- a-InGaZnO4 at a low density of 5.24 g/cm³, Ga atom (bonded to 5 O at 1.84 to 2.21 Å), defect-free, quenched sample 1: HSE06 on r²SCAN geometries (remark: such values missed their lab check; a learned potential made the glass) C_Q (e²qQ/h) of ⁷¹Ga -17.9 MHz
- amorphous gallium zinc oxide with an atomic Ga:Zn ratio of 2:1, Ga atom (bonded to 4 O; 3.97 Å from the defect) at an O vacancy holding two H (charge 0; as two H on metals; the missing O was bonded to 3 Ga; nearest metals Ga at 1.9 Å, Ga at 2.0 Å, Ga at 2.4 Å, Ga at 3.3 Å and Ga at 3.4 Å): DFT-r2SCAN (remark: such values missed their lab check; a learned potential made the glass) C_Q (e²qQ/h) of ⁷¹Ga -24.4 MHz, asymmetry parameter η of the electric field gradient tensor 0.82
- amorphous In-Ga-Zn oxide (In:Ga:Zn = 1:3:6), Ga atom (bonded to 4 O; 3.88 Å from the defect) at an O vacancy (charge +2; the missing O was bonded to 1 In and 3 Zn; nearest metals Zn at 2.2 Å, In at 2.4 Å, Zn at 2.8 Å, Ga at 3.0 Å and Zn at 3.0 Å): DFT-r2SCAN (remark: such values missed their lab check; a learned potential made the glass) C_Q (e²qQ/h) of ⁷¹Ga -9.4 MHz, asymmetry parameter η of the electric field gradient tensor 0.65
- amorphous Ga2O3, Ga atom (bonded to 4 O; to 5 O without the defect; 3.27 Å from the defect) at an O vacancy (charge +2; the missing O was bonded to 2 Ga; nearest metals Ga at 2.4 Å, Ga at 2.7 Å, Ga at 3.0 Å, Ga at 3.3 Å and Ga at 3.5 Å): DFT-r2SCAN (remark: such values missed their lab check; a learned potential made the glass; the sign means little, as η is near 1) C_Q (e²qQ/h) of ⁷¹Ga -21.0 MHz, asymmetry parameter η of the electric field gradient tensor 0.95